Computed values

With DFT-r2SCAN, we obtain for near-interface N_O plus H in an a-Al₂O₃/a-InGa₃Zn₂O₈ stack (depth in a-InGa₃Zn₂O₈ = 6.3 Å, relative to interface 1) (remark: one site in one model; a metastable level in HSE06; the glass itself may hold the carrier; includes a wider rearrangement of the stack; the same calculation in HSE06 missed its lab check) a +2/+1 CTL referenced to the VBM of amorphous InGa₃Zn₂O₈ of 0.99 eV. Calculations on near-interface Zn_Hf in an a-HfO₂/a-InGa₃Zn₂O₈ stack (at a depth of 0.9 Å in amorphous HfO₂ from interface 2, 6-fold coordinated by O) with DFT-HSE06 (remark: one site in one model; a metastable level; involves a charge at which the stack's own anions bond to each other; this method missed its lab check) yield a 0/-1 CTL referenced to the VBM of amorphous InGa₃Zn₂O₈ of 2.06 eV, a depth of the (0/-1) defect level below the conduction band edge of amorphous InGa₃Zn₂O₈ of 0.81 eV, a 0/-1 CTL referenced to the VBM of amorphous HfO₂ of 1.98 eV and a depth of the (0/-1) defect level below the conduction band edge of amorphous HfO₂ of 3.57 eV.